{"compound": "Mo8BS16Br3", "space_group": "#155", "method": "HSE06", "calculated smallest direct gap [eV]": 2.13}